When a Bi atom (bonded to 3 Cl) of gaseous bismuth trichloride (BiCl3) (isolated molecule) is calculated with r2SCAN ΔSCF on r2SCAN+rVV10 geometries (remark: its lab check passed, but lacked some of these elements; its calibration, in a metal, may not carry over), the EB(Bi 4f7/2) (E_vac = 0, calibrated to one experimental line) is 166.71 eV.

When a Bi atom (bonded to 3 O) of gaseous tris(tert-butoxo)bismuth (Bi(OtBu)3) (isolated, in vacuum) is calculated with r2SCAN ΔSCF on r2SCAN+rVV10 geometries (remark: its lab check passed, but lacked some of these elements; its calibration, in a metal, may not carry over), the EB(Bi 4f7/2) (E_vac = 0, calibrated to one experimental line) is 164.57 eV.